First-principles data

SiC (P-3m1) (carriers: holes) was studied in a model fitted to full electron-phonon transport (PBEsol, on bands fitted to HSE06's, with spin-orbit coupling), where its p-type PF_max (averaged over directions, model fitted to full electron-phonon matrix elements) equals 39 μW/(cm K²). Within a model fitted to full electron-phonon transport (PBEsol, on bands fitted to HSE06's), Rb4Au3Br (Im-3m) (carriers: holes) is found to have a p-type PF_max (averaged over directions, model fitted to full electron-phonon matrix elements) of 3.0 μW/(cm K²). RuBr2 (P-3m1) (carriers: holes) was studied in a model fitted to full electron-phonon transport (PBEsol, on bands fitted to HSE06's, with spin-orbit coupling), where its p-type PF_max (averaged over directions, model fitted to full electron-phonon matrix elements) equals 37 μW/(cm K²). Within a model fitted to full electron-phonon transport (PBEsol, on bands fitted to HSE06's, with spin-orbit coupling), CdBe5Se6 (R3) is found to have a p-type PF_max (averaged over directions, model fitted to full electron-phonon matrix elements) of 8.8 μW/(cm K²). Within a model fitted to full electron-phonon transport (PBEsol, on bands fitted to HSE06's, with spin-orbit coupling), Si is found to have a p-type PF_max (averaged over directions, model fitted to full electron-phonon matrix elements) of 56 μW/(cm K²). Bi2TeSe2 (P-3m1) (carriers: holes) was studied in a model fitted to full electron-phonon transport (PBEsol, on bands fitted to HSE06's, with spin-orbit coupling), where its p-type PF_max (averaged over directions, model fitted to full electron-phonon matrix elements) equals 7.1 μW/(cm K²). BeGeN2 (P-4m2) (carriers: holes) was studied in a model fitted to full electron-phonon transport (PBEsol, on bands fitted to HSE06's, with spin-orbit coupling), where its p-type PF_max (averaged over directions, model fitted to full electron-phonon matrix elements) equals 22 μW/(cm K²). CdBe3Te4 (P-4m2) (carriers: holes) was studied in a model fitted to full electron-phonon transport (PBEsol, on bands fitted to HSE06's, with spin-orbit coupling), where its p-type PF_max (averaged over directions, model fitted to full electron-phonon matrix elements) equals 8.4 μW/(cm K²). Al2GeTe (I-42d) (carriers: holes) was studied in a model fitted to full electron-phonon transport (PBEsol, on bands fitted to HSE06's, with spin-orbit coupling), where its p-type PF_max (averaged over directions, model fitted to full electron-phonon matrix elements) equals 12 μW/(cm K²). Within a model fitted to full electron-phonon transport (PBEsol, on bands fitted to HSE06's), pyrite-type SnO2 (Pa-3) is found to have a p-type PF_max (averaged over directions, model fitted to full electron-phonon matrix elements) of 9.9 μW/(cm K²). ordered Mg0.25Zn0.75Se (I-42m) (carriers: holes) was studied in a model fitted to full electron-phonon transport (PBEsol, on bands fitted to HSE06's, with spin-orbit coupling), where its p-type PF_max (averaged over directions, model fitted to full electron-phonon matrix elements) equals 8.6 μW/(cm K²). chalcopyrite CuGaTe2 (carriers: holes) was studied in a model fitted to full electron-phonon transport (PBEsol, on bands fitted to HSE06's, with spin-orbit coupling), where its p-type PF_max (averaged over directions, model fitted to full electron-phonon matrix elements) equals 36 μW/(cm K²).